First-principles data

Task: estimate the PET-OMAD-S (machine-learned potential) result for NTi2 (R-3m) (remark: without LO-TO splitting).
Answer: highest optical phonon frequency at Γ 617 1/cm

Q: What does PBE give for BiGa4Sb3 (P-4m2) (remark: doubtful)?
A: The c44 is 19.75 GPa, the polycrystalline Poisson's ratio ν (Hill average) is 0.293, the polycrystalline longitudinal sound velocity is 3.486 km/s, the transverse wave speed c_T in a polycrystalline solid is 1.885 km/s and the Debye temperature Θ_D from the average sound velocity is 199.5 K.

Task: estimate the vdW-DF-cx result for C5GeSi5Sn (Cm) (+1% equibiaxial strain in (001)).
Answer: N(E) within ~0.4 eV of E_F 0.153 states/eV per atom

Q: What does r2SCAN give for CdRh2O4 (Fd-3m)?
A: The average volume per atom is 12.2 A^3/atom.